{"compound": "gaseous P(OH)3", "system": "name: trihydroxyphosphine", "method": "G0W0@ωB97X-D3(BJ)//ωB97X-D3(BJ)", "remark": "not checked against measurements", "IE of occupied level 9, numbered from the top with degenerate levels merged [eV]": 21.2, "IE of occupied level 10, numbered from the top with degenerate levels merged [eV]": 31.8, "IE of occupied level 11, numbered from the top with degenerate levels merged [eV]": 33.3}